Calculated properties

B3 magnesium sulfide
functional: r2SCAN
maximum thickness-extensional electromechanical coupling k_t²: 2.1 %
maximum longitudinal piezoelectric coefficient d33: 5.4 pC/N
maximum longitudinal piezoelectric stress coefficient: 0.35 C/m²
largest thin-film transverse piezoelectric coefficient e31,f: 0.31 C/m²
largest g33 over all crystal orientations: 93.4 mV m/N
max. harvester FoM e31,f²/ε: 1.6 GPa

distorted infinite-layer CaFeO2
functional: r2SCAN, with HSE06's ε∞
maximum thickness-extensional electromechanical coupling k_t²: 3.0 %
largest g33 over all crystal orientations: 95.5 mV m/N
max. harvester FoM e31,f²/ε: 10.4 GPa
largest squared coupling factor of the thickness-shear mode: 15.7 %